{"formula": "W (110), bare", "case": "reaction [C4H9S]* + MoF6 → F* + [C4H9S]MoF5* at a full inhibitor layer of butanethiol (bound by BuSH → C4H9S* + ½ H2; 6.1 per nm²), 10 Pa gas pressure, 1.48 nm² cell", "xc": "transition-state theory on r2SCAN+rVV10", "remark": "not checked against measurements; each molecule is taken to wait as the bound ion; from a constrained structure, not a true saddle; the adsorbed precursor is ionized, so this holds only at about one per cell; the product can fall back, so it assumes a further step that takes 1 s; the top may be a constrained point on the way into the layer; with estimated vibrations", "log10 of the net rate per site in s⁻¹ at 250 °C, for this reaction in the absence of competing ones": -8.3, "log10 of the net rate per site in s⁻¹ at 400 °C, for this reaction in the absence of competing ones": -6.7, "log10 of the net rate per site in s⁻¹ at 550 °C, for this reaction in the absence of competing ones": -7.4}